Computed values

orthorhombic HfVO4 (space group Cmmm, no. 65), (001) in-plane biaxial strain of +1.5% / AM05 / net magnetic moment μ 0.17 μB/atom